Q: What does ωB97X-D3(BJ) give for the gas-phase reaction Si(CH3)2(N(CH3)2)2 + SiH(NH2)3 → SiH(CH3)2(N(CH3)2) + Si(NH2)3(N(CH3)2) (second reactant: a molecular model of a hydride on nitride; surface modeled: silicon nitride)?
A: The change in entropy from reactants to products at 298 K and 1 bar is 4.9 J/(mol K) and the ΔZPE of reaction is 1.3 kJ/mol.

Q: What does ωB97X-D3(BJ) give for the gas-phase reaction HfCpCl3 + Si(OOH)(OSiH3)3 → Hf(OOSi(OSiH3)3)CpCl2 + HCl (second reactant: a molecular model of a hydroperoxide; surface modeled: silica) (remark: the new group bends back onto the metal, which a surface may not allow)?
A: The change in entropy from reactants to products at 298 K and 1 bar is -78.2 J/(mol K) and the ΔZPE of reaction is -10.7 kJ/mol.

Q: What does ωB97X-D3(BJ) give for the gas-phase reaction MoOF4 + SiH(OSiH3)3 → MoH(OSi(OSiH3)3)F4 (second reactant: a molecular model of a hydride; surface modeled: silica)?
A: The change in entropy from reactants to products at 298 K and 1 bar is -182.4 J/(mol K) and the ΔZPE of reaction is 7.0 kJ/mol.

Q: What does ωB97X-D3(BJ) give for the abstraction RhF6(g) + CH3(g) → RhF5(g) + CH3F(g)?
A: The change in entropy from reactants to products at 298 K and 1 bar is 32.8 J/(mol K) and the ΔZPE of reaction is 17.2 kJ/mol.

Q: What does ωB97X-D3(BJ) give for the protolytic elimination of HI from SiH2I2 + CH3OH to form SiH2IOCH3 in the gas phase?
A: The change in entropy from reactants to products at 298 K and 1 bar is -6.5 J/(mol K) and the ΔZPE of reaction is -10.1 kJ/mol.

Task: estimate the ωB97X-D3(BJ) result for the gas-phase reaction SiCl(CH3)3 + C6H5OH → Si(CH3)3(OC6H5) + HCl (second reactant: a molecular model of a phenolic hydroxyl; surface modeled: an oxidised carbon mask, or a resist).
Answer: change in entropy from reactants to products at 298 K and 1 bar -26.5 J/(mol K) and ΔZPE of reaction -11.0 kJ/mol

Q: What does ωB97X-D3(BJ) give for the gas-phase oxidative addition of SiH2Cl2 to PtCl2(CO)2 to form Pt(SiH2Cl)Cl3(CO)2?
A: The change in entropy from reactants to products at 298 K and 1 bar is -150.8 J/(mol K) and the ΔZPE of reaction is -1.7 kJ/mol.

Q: What does ωB97X-D3(BJ) give for the abstraction MoOCl4(g) + CH3(g) → MoOCl3(g) + CH3Cl(g)?
A: The change in entropy from reactants to products at 298 K and 1 bar is 34.7 J/(mol K) and the ΔZPE of reaction is 16.5 kJ/mol.

Q: What does ωB97X-D3(BJ) give for the gas-phase ligand-exchange reaction MoBr4 + Al(CH3)2Cl → MoBr3Cl + Al(CH3)2Br?
A: The change in entropy from reactants to products at 298 K and 1 bar is 14.1 J/(mol K) and the ΔZPE of reaction is 0.2 kJ/mol.

Q: What does ωB97X-D3(BJ) give for the gas-phase protolysis MoO2Br2 + CH3CH(CH3)OH → MoO2(CH3CH(CH3)O)Br + HBr?
A: The change in entropy from reactants to products at 298 K and 1 bar is -27.8 J/(mol K) and the ΔZPE of reaction is -11.1 kJ/mol.

Task: estimate the ωB97X-D3(BJ) result for the gas-phase reaction Si(CH3)3(OCH3) + SiH3OH → Si(CH3)3(OSiH3) + CH3OH (second reactant: a molecular model of a lone silanol, in its smallest model; surface modeled: silica).
Answer: change in entropy from reactants to products at 298 K and 1 bar 5.0 J/(mol K) and ΔZPE of reaction 1.8 kJ/mol